First-principles data

Ru (P63/mmc), free-standing 1.49 nm thick (0001) film, 7 atomic layers, 300 K, current along [11-20] by r2SCAN meta-GGA (remark: not checked against measurements) -> ballistic conductance per unit width G/W 30.3 G₀/nm, area-normalized ballistic conductance 1.57 ×10¹⁵ S/m², ballistic conductance per unit area relative to bulk 1.08, conductivity normalised by its bulk value at the same constant τ 0.907
NbAs (I41md), free-standing 0.52 nm thick (100) film, 3 atomic layers, 300 K, current along [010] by r2SCAN meta-GGA (remark: not checked against measurements; magnetic here, unlike the bulk, perhaps spuriously) -> ballistic conductance per unit width G/W 2.44 G₀/nm, area-normalized ballistic conductance 0.363 ×10¹⁵ S/m², ballistic conductance per unit area relative to bulk 7.20, conductivity normalised by its bulk value at the same constant τ 3.42, majority-spin fraction of the ballistic conductance 52 %